First-principles data

Formula & Case & Functional & Remark & Result \\
\hline
layered hexagonal phase of ZnS with a cadmium cation fraction of 50%, constrained to stay flat & unstressed, disorder represented by a single Zn24Cd24S48 quasirandom cell & r2SCAN+rVV10 & not checked against measurements & cell parameter a 4.162 Å; unit-cell dimension along the c axis 5.760 Å \\
Ca+Sn co-substituted AlN in the zinc blende structure (cation site fractions: Ca 16.7%, Sn 16.7%) & unstressed, disorder represented by a single Al32Ca8Sn8N48 quasirandom cell & r2SCAN+rVV10 & not checked against measurements & cell parameter a 4.596 Å \\
boron and yttrium co-doped AlN, hexagonal BN-like polymorph with planarity enforced, 8.33% and 8.33% of cation sites respectively & unstressed, disorder represented by a single Al40B4Y4N48 quasirandom cell & LDA & not checked against measurements & cell parameter a 3.291 Å; unit-cell dimension along the c axis 4.233 Å \\
TiO2 (anatase, 16 f.u.) with Gd on 1 of the Ti sites and F on 1 of the O sites & most stable of the configurations tested, unstressed, P1 space group, axes in the ideal anatase setting with a ≤ b & LDA & not checked against measurements; functionals give different space groups & lattice parameter along the a axis 3.745 Å; unit-cell edge length b 3.762 Å; length of lattice vector c 9.737 Å; V/f.u. 34.29 Å3; maximum lattice angle deviation from 90° 0.3 ° \\
polar orthorhombic (Pca21) Hf0.5Zr0.5O2 with Sr on 6.25% of the cation sites and Ta on 12.5% of the cation sites & stress-free, one quasi-random Hf13Zr13Ta4Sr2O64 cell & HSE06 & not checked against measurements & cell parameter a 5.278 Å; cell parameter b 5.056 Å; unit-cell dimension along the c axis 5.111 Å \\
zinc blende AlN with Li on 8.33% of the cation sites and P on 8.33% of the cation sites & stress-free, one quasi-random Al40Li4P4N48 cell & PBEsol & not checked against measurements & cell parameter a 4.359 Å \\
polar orthorhombic (Pca21) ZrO2 with Al on 12.5% of the cation sites and compensating vacancies on 3.12% of the O sites & (111) film at +2% biaxial strain, one quasi-random Zr28Al4O62 cell & r2SCAN & not checked against measurements; the polar phase is strongly distorted & cell parameter a 5.281 Å; cell parameter b 5.066 Å; unit-cell dimension along the c axis 5.115 Å \\
zinc blende Zn0.67Mg0.33O with Ce on 4.17% of the cation sites and compensating vacancies on 4.17% of the cation sites & stress-free, one quasi-random Zn28Mg16Ce2O48 cell & r2SCAN+rVV10 & not checked against measurements & cell parameter a 4.558 Å \\
zinc blende AlN with Sr on 4.17% of the cation sites and Hf on 4.17% of the cation sites & stress-free, one quasi-random Al44Sr2Hf2N48 cell & LDA & not checked against measurements & cell parameter a 4.409 Å \\
layered hexagonal (held flat) Al0.75Sc0.25N with Mg on 8.33% of the cation sites and Ti on 8.33% of the cation sites & stress-free, one quasi-random Al28Sc12Ti4Mg4N48 cell & r2SCAN+rVV10 & not checked against measurements & cell parameter a 3.430 Å; unit-cell dimension along the c axis 4.280 Å \\
beryllium and germanium co-doped GaN, hexagonal BN-like polymorph with planarity enforced, 4.17% and 4.17% of cation sites respectively & unstressed, disorder represented by a single Ga44Be2Ge2N48 quasirandom cell & PBEsol & not checked against measurements & cell parameter a 3.281 Å; unit-cell dimension along the c axis 4.751 Å \\
Sn-substituted perovskite SrHfO3 (4 Sn on Hf sites per 8 formula units) & one special quasirandom structure relaxed to zero stress, space group P-1, pseudocubic a ≤ b ≤ c & r2SCAN+rVV10 & not checked against measurements & lattice parameter along the a axis 4.053 Å; unit-cell edge length b 4.058 Å; length of lattice vector c 4.059 Å; V/f.u. 66.76 Å3; average M–X–M angle between connected octahedra 158.3 °; maximum lattice angle deviation from 90° 0.1 ° \\